r2SCAN-D4//ωB97X-D3(BJ) gives gaseous Mo(PF3) (name: (trifluorophosphine)molybdenum) (remark: a ground state's spin is unsure) an electronic energy difference E(septet) − E(quintet) of 0.01 eV.
ωB97M-V//ωB97X-D3(BJ) predicts that gaseous Mo(dmae)⁻ (quintet, rearranged, anion of: (2-dimethylaminoethoxo)molybdenum) (remark: a ground state's spin is unsure) has an electronic energy difference E(septet) − E(quintet) of 0.25 eV.